Calculated properties

compound  space group  theory  E_f [eV per atom]
SrRhGe3  I4mm  PET-OMat-S (machine-learned potential)  -0.58